DFT results

Ba<sub>2</sub>CdO<sub>6</sub>Te in R-3 by DFT-r2SCAN → lowest ω<sub>opt</sub>(Γ) (< 0 if imaginary) 22.09 cm-1, mean electronic dielectric constant ε<sub>∞</sub> 4.116, long-wavelength refractive index n<sub>∞</sub> averaged over polarisation directions 2.029
AlAsGaSb in Pmm2, -0.5% equibiaxial strain in (001) by DFT-PBEsol → lowest ω<sub>opt</sub>(Γ) (< 0 if imaginary) 61.84 cm-1, mean phonon thermal conductivity κ<sub>ph</sub> at a temperature of 300 K 29.88 W/m-K, directionally averaged lattice thermal conductivity at 300 K without isotope scattering 30.34 W/m-K
BaLu<sub>2</sub>Se<sub>3</sub> in P-3m1 by DFT-PBEsol → lowest ω<sub>opt</sub>(Γ) (< 0 if imaginary) 71.01 cm-1
inverse spinel Mg<sub>2</sub>O<sub>4</sub>Sn in Imma by DFT-r2SCAN → lowest ω<sub>opt</sub>(Γ) (< 0 if imaginary) 121.8 cm-1, mean phonon thermal conductivity κ<sub>ph</sub> at a temperature of 300 K 24.52 W/m-K, directionally averaged lattice thermal conductivity at 300 K without isotope scattering 25.53 W/m-K
Be<sub>2</sub>Cd<sub>2</sub>S<sub>3</sub>Te in R3m by PET-OMat-S (machine-learned potential) → lowest ω<sub>opt</sub>(Γ) (< 0 if imaginary) 35.36 cm-1
S<sub>7</sub>SeSn<sub>2</sub>Ta<sub>2</sub> in P3m1 by r²SCAN+D3(BJ) → lowest ω<sub>opt</sub>(Γ) (< 0 if imaginary) 17.56 cm-1
In<sub>4</sub>NiPd<sub>2</sub> in R-3m by DFT-HSE06 → lowest ω<sub>opt</sub>(Γ) (< 0 if imaginary) 72.80 cm-1
AlAsB<sub>3</sub>P<sub>3</sub> in Amm2, P = 1.5 GPa by DFT-r2SCAN → lowest ω<sub>opt</sub>(Γ) (< 0 if imaginary) 80.32 cm-1
Co<sub>2</sub>P<sub>2</sub>Y in I4/mmm by DFT-PBEsol → lowest ω<sub>opt</sub>(Γ) (< 0 if imaginary) 175.9 cm-1
AuGaNi<sub>2</sub> in P4/mmm, +1.2% equibiaxial strain in (001) by DFT-PBEsol → lowest ω<sub>opt</sub>(Γ) (< 0 if imaginary) 100.2 cm-1
AgLiRh<sub>4</sub> in Pmmm, sheared by +1.2% between the [010] and [001] axes by MACE-MPA-0 (machine-learned potential) → lowest ω<sub>opt</sub>(Γ) (< 0 if imaginary) 63.48 cm-1
Al<sub>2</sub>MgPdPt<sub>2</sub>Zr<sub>3</sub> in Amm2 by PET-OMat-S (machine-learned potential) → lowest ω<sub>opt</sub>(Γ) (< 0 if imaginary) 94.60 cm-1
GeS<sub>2</sub>Se<sub>6</sub>Sn<sub>3</sub> in P3m1, -0.8% equibiaxial strain in (0001) by MACE-MPA-0+D3(BJ) (machine-learned potential) → lowest ω<sub>opt</sub>(Γ) (< 0 if imaginary) 15.37 cm-1
La3AlO in Pm-3m, +3.38% shear strain between [110] and [001] by DFT-HSE06 → lowest ω<sub>opt</sub>(Γ) (< 0 if imaginary) 94.74 cm-1
NiPZr<sub>2</sub> in Amm2 by DFT-HSE06 → lowest ω<sub>opt</sub>(Γ) (< 0 if imaginary) 159.3 cm-1
As<sub>2</sub>Cd in I4<sub>1</sub>22, -1.5% strain applied along the [110] axis by DFT-r2SCAN → lowest ω<sub>opt</sub>(Γ) (< 0 if imaginary) 51.15 cm-1